DFT results

monoclinic ordered Sn<sub>0.125</sub>Si<sub>0.875</sub> in #6, neutral silicon vacancy (site 6 of 14), Sn-rich environment, 32 atoms per supercell by WC (remark: doubtful: it includes the strain energy of another functional's geometry) → energy of formation 2.11 eV
MgAg in R-3m, (11-20) surface, 6.0 Å film by LDA → workfunction 3.79 eV
monoclinic PtPdTe<sub>4</sub> in #14, (010) surface plane, film thickness 13.5 Å by GGA-PBEsol → mean distance to the closest neighbouring atom 2.687 Å, z<sub>max</sub> − z<sub>min</sub> of the slab's atomic positions 11.71 Å, smallest interatomic separation 2.653 Å
monoclinic ordered Ge<sub>0.75</sub>Si<sub>0.25</sub> in #12, bismuth substituting for germanium (site 3 of 3), x_Bi = 8.33% by GGA-PBEsol → lattice parameter along the a axis 13.39 Å, b-axis length 4.044 Å, length of lattice vector c 6.991 Å, average nearest-neighbor distance at the 4-coordinate dopant site 2.705 Å, per-atom volume change ΔV/V<sub>0</sub> 5.040 %
ScGa in Pm-3m, (110) surface, 9.5 Å film by GGA-PBE → density of states N(E) averaged over approximately E<sub>F</sub> ± 0.2 eV 0.794 states/eV per atom
hexagonal diamond silicon in #194, (11-20) surface plane, 7.7 Å film with H-terminated surfaces by PBE0@PBE → electron affinity 2.64 eV
tetragonal Ti<sub>4</sub>NbRu<sub>5</sub> in #83, hafnium substituting for titanium, 1 out of 12 by MACE-MPA-0 (machine-learned potential) → substitution energy E<sub>sub</sub> 0.14 eV
monoclinic BiVS<sub>2</sub>Se<sub>2</sub> in #6, two-dimensional structure, 1 layer thick by vdW-DF-C09 (remark: doubtful) → density of states N(E) averaged over approximately E<sub>F</sub> ± 0.2 eV 0.258 states/eV per atom
AlGaSb2 in C222 by r²SCAN → density of states N(E) averaged over approximately E<sub>F</sub> ± 0.4 eV 0.340 states/eV per atom
orthorhombic lead bromide in #64, two-dimensional structure, 2-layer-thick film by r2SCAN+rVV10 → electron affinity 4.14 eV
MoAg in P21/m by GGA-PBEsol → polycrystalline transverse sound velocity 2.517 km s⁻¹, Debye temperature (elastic) 333.7 K
orthorhombic ordered Zr<sub>0.5</sub>Ti<sub>0.5</sub>Si in #31 by PET-OMAD-S (machine-learned potential) → K<sub>0</sub> 142 GPa
trigonal Sn<sub>2</sub>SiGe<sub>3</sub> in #156, (11-20) surface plane, 4.2 Å film with H-terminated surfaces by GGA-PBEsol → surface energy referenced to the bulk and molecular H<sub>2</sub> 0.310 J m⁻²
orthorhombic calcium chloride in #58, (001) surface plane, film thickness 4.1 Å by optB88-vdW → surface formation energy 0.43 J m⁻²
bcc gold, (001) surface plane, film thickness 5.0 Å by revPBE (remark: doubtful: it includes the strain energy of another functional's geometry) → surface formation energy 0.81 J m⁻² [experiment: Au (fcc, Fm-3m): mean surface energy = 1.4 J/m² (solid surface tension)]
orthorhombic SnSi<sub>5</sub> in #44, (010) surface plane, 5.9 Å film with H-terminated surfaces by LDA → electron affinity 3.34 eV